decomposition Si(CH3)2* → SiCH3* + CH3* on θ-CuAl2(101) with Al/Cu termination | harmonic transition-state theory on optB88-vdW//rev-vdW-DF2 (remark: the same calculation in rev-vdW-DF2 missed its lab check on barriers) | log10 k$_{fwd}$ (s⁻¹) at 200 °C 0.8 | log10 k$_{fwd}$ (s⁻¹) at 300 °C 2.7 | log10 k$_{fwd}$ (s⁻¹) at 400 °C 4.1 | lg(k$_{rev}$/s⁻¹) at 300 °C, site-normalised, unit coverages 4.1
amorphous oxide with a metal composition of In:Ga:Zn = 2:1:2, O atom (bonded to 2 In and 1 Zn; 1.98 Å from the defect) at interstitial H (charge +1; as a hydroxyl; nearest metals Zn at 2.4 Å, Zn at 2.5 Å, Zn at 2.5 Å, In at 2.6 Å and In at 3.0 Å) | DFT-r2SCAN (remark: not checked against measurements; a learned potential made the glass; includes a lasting rearrangement of the glass; without the cell's charged background, about 0.2 eV higher per unit of positive charge; with the core hole its sign may differ) | initial-state O 1s core-level shift (CLS) from the mean O binding energy in the defect-free film -0.63 eV | O 1s BE shift (initial state only, same atom, defective minus pristine) 0.10 eV
wurtzite GaN (0001) film sandwiched between short-circuited NiO$_2$-terminated LaNiO$_3$(001) electrodes, 8 cation planes thick, cubic perovskite LaNiO3 strained to fit the film, single domain, planes counted from the interface that the polarization points away from | r²SCAN+rVV10 (remark: not checked against measurements; an electrode reconstructed; an interface reacted) | out-of-plane polar off-centering of cations relative to anions in cation plane 7 0.64 angstrom | out-of-plane polar off-centering of cations relative to anions in cation plane 8 0.65 angstrom
gallium nitride, $\mathrm{Ca_{Ga}}$–$\mathrm{Sc_{Ga}}$ complex, charge 0, spin 1/2, about C1 symmetry, nucleus: Ca with 4 N at 2.19 to 2.25 Å, part of the defect, 2.25 Å from the atom with the most spin | DFT-HSE06 (remark: the isotropic part lacks core polarization) | ⁴³Ca hyperfine tensor eigenvalue of smallest absolute value -6.31 MHz | middle principal ⁴³Ca hyperfine interaction constant by absolute value -6.40 MHz | largest-magnitude principal value of the ⁴³Ca hyperfine tensor -27.9 MHz
the second intermediate in the aqueous cleavage of the Si-O bond of SiF3-OSn(OH)3 (a cluster model of a silicate of Sn) by acid hydrolysis with H3O⁺, 3 further explicit waters, etchant at 1 mol/L, associative path; at this point: adduct | B3LYP-D4/C-PCM | Si–O distance to the leaving group 1.807 angstrom
Cu(111) (clean surface), ordered monolayer of the carboxylic acid C8H8O2 (R-COOH → RCOO* + ½ H2, R = benzyl), packing density 5.21 molecules/nm², 2 per supercell | optB88-vdW on rev-vdW-DF2 geometries (remark: this kind of calculation missed its lab check; such changes were mostly too negative; noisy by about 0.05 eV) | ΔΦ -0.75 eV
TS of the ligand exchange WBr5(g) + TiCl4(g) → WBr4Cl(g) + TiBrCl3(g), doublet channel, step 2 (of 2) | ωB97X-D3(BJ) | imaginary frequency magnitude 28 cm⁻¹ | bromine–titanium interatomic distance for the additional bond joining the reactants 2.64 angstrom | Mayer bond order of the additional Br–Ti bond between the two reactants 0.59 | net Hirshfeld charge on the first reactant moiety 0.08 e | total spin population on the atoms of the first reactant 1.00
a free-standing (101) film of 8 cation layers cut from polar orthorhombic (Pca21) ZrO2, polar axis c, with 3 HF taken up on each face per 37 Å² cell | r²SCAN+rVV10 (remark: not checked against measurements; the bare film is only metastable; it may have no barrier to the lower form; sensitive to the arrangement of H; only metastable) | IE shift vs. bare film (from bulk E$_v$, avg. of both faces) 0.08 eV
the reaction HCOOH* → HCOO* + H* on Ru(0001) precovered with 2.0 CH2CHCHCH2 per nm², 1.02 nm² cell | harmonic transition-state theory on r²SCAN+rVV10//rev-vdW-DF2 (remark: the same calculation in rev-vdW-DF2 missed its lab check on clean surfaces' barriers; any barrier to entering the layer is left out) | common logarithm of the reaction probability per surface collision from the gas phase at 300 °C, layer blocking not included 0.0
Ru-for-Sc substitution at the coincidence-type interphase boundary between (111)-oriented Al$_3$Sc and (0001)-oriented Ti, 1 solute per 0.87 nm², 1:4 surface unit cell match, twist angle 0°, Ti strain -1.6% and -1.6% | DFT-r2SCAN (remark: not checked against measurements; an idealized interface, with no sites tried inside the Ti; the conductor would break within itself first) | FS segregation energy from bulk Al$_3$Sc substitution to the Ti fracture surface (negative = bound) 1.11 eV
germanium telluride [R3m, No. 160], polar rhombohedral structure, uniaxial tension along [2$\bar{1}$$\bar{1}$0], other stresses relaxed | DFT-r2SCAN | transverse strain along [01$\bar{1}$0] at 1% tensile strain -0.3 % | transverse strain along [01$\bar{1}$0] at 2.5% tensile strain -0.6 %
silver [Fm$\bar{3}$m, No. 225], under (001)[110] shear, all other stress components relaxed | DFT-r2SCAN (remark: past the first instability in r2SCAN) | shear stress based on instantaneous area at a shear strain γ of 14% 4.31 GPa | shear stress based on instantaneous area at a shear strain γ of 17.5% 4.62 GPa | shear stress based on instantaneous area at a shear strain γ of 21% 4.64 GPa | shear stress based on instantaneous area at a shear strain γ of 24.5% 4.51 GPa
amorphous InGaZnO4 of low density (5.24 g/cm³), In atom (neighbours O at 2.11, 2.15, 2.16, 2.19, 2.27 and 2.35 Å; nearest metal In at 3.14 Å; 4.57 Å from the defect) at an O vacancy holding one H (charge 0; as H on metal; the missing O was bonded to 2 In and 2 Zn; nearest metals Zn at 1.8 Å, Zn at 2.0 Å, Ga at 3.3 Å, In at 3.3 Å and In at 3.4 Å) | LAK on r²SCAN geometries (remark: a learned potential made the glass; it may ionize in a larger cell; this form is never the stable one in HSE06) | s-orbital spin population in the atom's PAW sphere 0.004 electrons | p-electron spin moment of the atom within its PAW sphere 0.000 electrons | atomic d spin population ρ$_d$ within the PAW radius 0.000 electrons
zircon-type hafnium silicate, $\mathrm{La_{Hf}}$–$\mathrm{H_{i}}$ complex, charge 0, atom: O with 1 Si at 1.60 Å, 1 Hf at 2.15 Å and 1 La at 2.29 Å, 2.3 Å from the defect | HSE06 ΔSCF on r²SCAN geometries (remark: such values missed their lab check) | binding-energy shift of the O 1s photoemission peak from its position in the defect-free material -0.45 eV
TaBr5 adsorbed on Si-terminated TaSi2(10-12) precovered with 6.5 I per nm², 1.53 nm² cell | RPBE//rev-vdW-DF2 (remark: the same calculation in rev-vdW-DF2 missed its lab check on clean surfaces; the surface itself rearranges; an adsorbed state may be short-lived; the search may have missed a lower arrangement of the layer) | surface binding energy of the adsorbate, E$_b$ (negative if bound) 0.34 eV
hydrogen-terminated silicon (100)-(2×1) with one hydrogen atom at each end of every dimer, band of the symmetric B-H stretch of BH2 bonded to B (one mode per cell) at the reacting site after the step Si-H* + B2H6 → Si-B2H5* + H2, 1.2 nm² surface cell | DFT-PBEsol (remark: not checked against measurements; the product may have lower forms; rough, from few k-points) | IR intensity per cell summed over both in-plane directions 140 km/mol